Computed values

Mo$_2$SnC (R3m)
functional: GAM
volume per atom: 14.5 A^3/atom